Formula	Symmetry	Theory	Result
CsK₂TeF	P4/mmm, #123	r²SCAN+rVV10 shifted to the HSE06 gap	static index of refraction (electronic only) 1.93; electronic part of the relative permittivity (εel) 3.73; index of refraction at 589 nm 2.04; Δn (long-wavelength limit) 0.021; optical anisotropy Δn (589 nm) 0.037; Abbe's number 11
CsKEu₂Bi₂	P4mm, #99	r²SCAN+rVV10 shifted to the HSE06 gap	static index of refraction (electronic only) 2.58; electronic part of the relative permittivity (εel) 6.67; index of refraction at 589 nm 2.63; Δn (long-wavelength limit) 0.150; optical anisotropy Δn (589 nm) 0.015; threshold energy for direct absorption of 1 per micrometer 1.31 eV
K₄GaBr₇	C2, #5	r²SCAN+rVV10 shifted to the HSE06 gap	static index of refraction (electronic only) 1.69; electronic part of the relative permittivity (εel) 2.86; index of refraction at 589 nm 1.73; Δn (long-wavelength limit) 0.008; optical anisotropy Δn (589 nm) 0.012; Abbe's number 28
C₆H₁₀N₆O₄	P1̄, #2	r²SCAN+rVV10 shifted to the HSE06 gap	static index of refraction (electronic only) 1.70; electronic part of the relative permittivity (εel) 2.91; index of refraction at 589 nm 1.73; Δn (long-wavelength limit) 0.385; optical anisotropy Δn (589 nm) 0.414; Abbe's number 36
RbYMnWO₆	P2₁, #4	r²SCAN+U shifted to the HSE06 gap	static index of refraction (electronic only) 2.02; electronic part of the relative permittivity (εel) 4.08; index of refraction at 589 nm 2.08; Δn (long-wavelength limit) 0.090; optical anisotropy Δn (589 nm) 0.123; Abbe's number 20
Ag₂PdCl₄	Cmce, #64	r²SCAN shifted to the HSE06 gap	static index of refraction (electronic only) 2.12; electronic part of the relative permittivity (εel) 4.48; index of refraction at 589 nm 2.27; Δn (long-wavelength limit) 0.021; optical anisotropy Δn (589 nm) 0.055; threshold energy for direct absorption of 1 per micrometer 2.56 eV
CoPO₄	I4̄, #82	r²SCAN+U shifted to the HSE06 gap	static index of refraction (electronic only) 1.74; electronic part of the relative permittivity (εel) 3.03; index of refraction at 589 nm 1.83; Δn (long-wavelength limit) 0.038; optical anisotropy Δn (589 nm) 0.041; Abbe's number 9.0
RbCeTe₄	P4/nbm, #125	r²SCAN+rVV10 shifted to the HSE06 gap	static index of refraction (electronic only) 2.97; electronic part of the relative permittivity (εel) 8.84; index of refraction at 589 nm 3.60; Δn (long-wavelength limit) 0.834; optical anisotropy Δn (589 nm) 1.382; threshold energy for direct absorption of 1 per micrometer 1.24 eV
RbAt	Fm3̄m, #225	r²SCAN shifted to the HSE06 gap + SOC	static index of refraction (electronic only) 1.81; electronic part of the relative permittivity (εel) 3.28; index of refraction at 589 nm 1.88; Abbe's number 14; threshold energy for direct absorption of 1 per micrometer 3.13 eV; calculated absorption edge offset above Eg 0.02 eV
MnSn₂Te₃	Pnma, #62	r²SCAN+rVV10 shifted to the HSE06 gap	static index of refraction (electronic only) 3.82; electronic part of the relative permittivity (εel) 14.6; index of refraction at 589 nm 5.08; Δn (long-wavelength limit) 0.421; optical anisotropy Δn (589 nm) 1.249; threshold energy for direct absorption of 1 per micrometer 1.15 eV
NaPuVCl₆	P3̄1c, #163	r²SCAN+U+rVV10 shifted to the HSE06 gap	static index of refraction (electronic only) 1.77; electronic part of the relative permittivity (εel) 3.12; index of refraction at 589 nm 1.80; Δn (long-wavelength limit) 0.066; optical anisotropy Δn (589 nm) 0.086; Abbe's number 22
Eu₂H₃Br	P3̄m1, #164	r²SCAN shifted to the HSE06 gap	static index of refraction (electronic only) 2.37; electronic part of the relative permittivity (εel) 5.60; index of refraction at 589 nm 2.69; Δn (long-wavelength limit) 0.177; optical anisotropy Δn (589 nm) 0.171; threshold energy for direct absorption of 1 per micrometer 1.70 eV